Simulation summary

Pd4Sb4TiZr2 (I-42m), p-type carriers | HSE06 + spin-orbit coupling | maximum PF/τ at 300 K with a Seebeck coefficient of at least 100 μV/K in magnitude: 9.4 ×10¹⁰ W/(m K² s)